Simulation summary

GW (G0W0@PBEsol) gives half-Heusler ZrCoBi a computed direct band gap of 1.702 eV.